Computed values

amorphous InGaZnO4 of low density (4.75 g/cm³), O atom (neighbours Ga at 1.79 Å (which has 4 O), In at 2.09 Å (5 O), In at 2.21 Å (4 O); 2.82 Å from the defect) at an O vacancy (charge 0; the missing O was bonded to 1 In, 1 Ga and 1 Zn; nearest metals In at 1.5 Å, Zn at 1.7 Å, Ga at 2.7 Å, Zn at 2.9 Å and Zn at 3.5 Å), 1 eV broadening, energy scale calibrated to ZnO's measured peak; r2SCAN with half a core hole (remark: not checked against measurements; a learned potential made the glass; includes a lasting rearrangement of the glass); O K-edge XAS peak cross-section (1st of 5 peaks): 0.93 Mb; oxygen K-edge photoabsorption cross section at peak 2 of 5: 0.95 Mb; O K-edge XANES intensity at the top of peak 3 of 5 (as a cross section): 0.93 Mb; maximum cross-section of the 4th of 5 peaks in the O K-edge absorption spectrum: 0.73 Mb; maximum cross-section of the 5th of 5 peaks in the O K-edge absorption spectrum: 0.64 Mb